Calculated properties

Q: What does r²SCAN+rVV10 give for Au3Sn2Sb2 (C2/m)?
A: The ρλ figure of merit along the worst transport axis is 22.3 ×10⁻¹⁶ Ω m².

Q: What does r²SCAN give for CaPd3P2 (C2/m)?
A: The ρλ figure of merit along the worst transport axis is 39.7 ×10⁻¹⁶ Ω m².

Q: What does r²SCAN give for tetragonal Ti4Ru5Sn (No. 123)?
A: The ρλ figure of merit along the worst transport axis is 320 ×10⁻¹⁶ Ω m².

Task: estimate the r²SCAN result for PtAuZn2 (Pmmm).
Answer: ρλ figure of merit along the worst transport axis 14.6 ×10⁻¹⁶ Ω m²

Task: estimate the r²SCAN result for monoclinic VPd2Au6 (No. 12).
Answer: ρλ figure of merit along the worst transport axis 21.7 ×10⁻¹⁶ Ω m²

Q: What does r²SCAN give for orthorhombic LaZn2Sn2 (No. 63)?
A: The ρλ figure of merit along the worst transport axis is 62.5 ×10⁻¹⁶ Ω m².

Task: estimate the r²SCAN result for rhombohedral SrPt2Zn (No. 166).
Answer: ρλ figure of merit along the worst transport axis 25.6 ×10⁻¹⁶ Ω m²

Q: What does r²SCAN give for trigonal CaRhSbO6 (No. 163)?
A: The ρλ figure of merit along the worst transport axis is 380 ×10⁻¹⁶ Ω m² and the transport spin polarization Pt is -100 %.